[DFT (PBEsol)] ordered Tl₂CSe₀.₅S₂.₅ (C2, #5) (remark: doubtful): conduction-band effective mass = 0.75 m_e
[PET-OMat-S (machine-learned potential)] NbW₃Se₆Te₂ (Pm, #6), substitutional Ta impurity at the W site (TaW) (site 1 of 3), site fraction 1/6 (remark: doubtful: it includes the strain energy of another functional's geometry): energy of substitution = -1.0 eV
[DFT-LDA] RhIn4 (P4/mmm): cell volume per atom = 23 A^3/atom
[DFT (PBEsol)] Cs₂GeI₄(100) (I4/mmm, #139), slab thickness = 14.5 Å: conduction band minimum below the vacuum level = 3.7 eV